| compound | system | functional | remark | result |
|---|---|---|---|---|
| β-silicon carbide | silicon self-interstitial (Siᵢ), 3C polytype, charge +2, spin 1, about C3v symmetry, nucleus: C with 5 Si at 1.83 to 2.01 Å, 1.83 Å from the atom with the most spin, mean of 3 alike | DD-PBE0 on HSE06 geometries | the ground state is unsure; the cell is far too small for this state | carbon-13 contact hyperfine coupling 26.3 MHz; dipolar ¹³C hyperfine coupling constant T (A∥ = a_iso + 2T) 0.10 MHz; spin-up minus spin-down electron count in the atom's Voronoi cell 0.017 electrons |
| α-cristobalite SiO2(101) with 4.9 single silanols per nm² | reaction Zn-O-H* + AlMe3 → Zn-O-AlMe2* + CH4 (next cycle's ligand exchange; following O-H* + ZnMe2 → O-ZnMe* + CH4 and then O-ZnMe* + H2O → O-Zn(OH)* + CH4; the grafted Zn is bonded to one O and one OH of the surface), 1.63 nm² cell | transition-state theory on HSE06-D3(BJ)//r2SCAN+rVV10 | r2SCAN+rVV10 missed its lab check on barriers | log10 of the rate constant (s⁻¹) for reaction from the adsorbed state at 100 °C -0.4; log10 of the rate constant (s⁻¹) for reaction from the adsorbed state at 200 °C 2.6; log10 of the rate constant (s⁻¹) for reaction from the adsorbed state at 300 °C 4.5; log10 of the rate constant (s⁻¹) for reaction from the adsorbed state at 400 °C 5.9 |
| added B atom in a-Mo₂C | relaxed from the largest voids, mean over sites | PBEsol on r2SCAN geometries | the same calculation in r2SCAN missed its lab check; a learned potential made the glass; single hops understate the barrier to diffusion | minimum single-hop barrier 0.80 eV; solution energy at the transition state of the lowest-barrier hop (bulk B reference) 0.57 eV |
| SiHF₃(a) → SiHF₂(a) + F(a) on the Rh(100) facet | - | RPBE//rev-vdW-DF2 | not checked against measurements | surface reaction energy ΔE, each adsorbate in its own cell 0.73 eV |